Calculated properties

[r2SCAN ΔSCF on HSE06 geometries] SiO2 on the polar faces of 4H-SiC, Si atom (bonded to 1 O at 1.61 Å and 3 C at 1.84 to 1.98 Å; 2.2 Å from the defect's centre; 0.2 Å into the 4H-SiC from the interface at the C face (000-1) of 4H-SiC) at interstitial C (charge +2; 2.3 Å into the 4H-SiC from the interface at the C face (000-1) of 4H-SiC) in a stack (remark: atoms' shifts narrowly missed their lab check; one small model of the interface; the frozen core made Si's shifts 12% too large in test molecules): Si 2p CLS vs. the same atom with the defect absent = 2.20 eV
[PBEsol ΔSCF on HSE06 geometries] nitrided SiO2 on Si(001), Si atom (bonded to 3 O at 1.62 to 1.64 Å and 1 Si at 2.36 Å; 0.2 Å into the amorphous SiO2 from the interface) in a stack (remark: atoms' shifts narrowly missed their lab check; one small model of the interface; the frozen core made Si's shifts 12% too large in test molecules; includes this model's interface dipole): Si 2p core-level shift with respect to the mean binding energy in the silicon interior = 2.36 eV, Si 2p BE shift due to initial-state effects, relative to the average BE inside the Si = 1.19 eV, Si 2p binding-energy shift due to final-state effects (reference: average line inside the silicon) = 1.17 eV
[r2SCAN ΔSCF] diamond cubic Si, Bi_{Si}-Zn_{Si} associate, charge -1, atom: Si with 1 Zn at 2.32 Å and 3 Si at 2.33 to 2.34 Å, 2.3 Å from the defect (remark: such values missed their lab check; one k-point can split like atoms by about 0.3 eV; the frozen core may make Si's shifts 10 to 20% too large): Si 2p core-level binding energy shift from the defect-free crystal = -0.97 eV, Si 2p BE shift due to initial-state effects, relative to the perfect lattice = -0.94 eV, ΔEB(Si 2p) due to final-state effects (vs. the pristine host) = -0.03 eV
[r2SCAN ΔSCF on HSE06 geometries] HfSiO4-on-silicon system with (001) substrate orientation, Si atom (bonded to 3 Si at 2.35 to 2.39 Å; 0.0 Å from the defect's centre; 0.3 Å into the Si from the interface) at a Si dangling bond (backed by three Si) (charge -1; 0.3 Å into the Si from the interface) in a stack (remark: atoms' shifts narrowly missed their lab check; one small model of the interface; the frozen core made Si's shifts 12% too large in test molecules): Si 2p CLS vs. the same atom with the defect absent = -1.36 eV